According to TASK on r²SCAN geometries, chlorine-doped Zn2SnO4 (P4122) with Cl substituting on 1.56% of O sites (7.7×10²⁰ cm⁻³) (periodic array of neutral dopants, site beside 3 Zn and 1 Sn, at the undoped r2SCAN lattice, no spin-orbit coupling) (remark: not checked against measurements) has a band velocity at the Fermi surface normalized to the undoped band's (corrected for the dopant array's band folding) of 0.99, a Bloch spectral weight of the unfolded band at the Fermi level EF of 98 %, a contribution of chlorine orbitals to the band on the Fermi surface (FS) of 1.1 % and a projected weight of the undoped band on the atom to be replaced, at the Fermi surface of 0.8 %.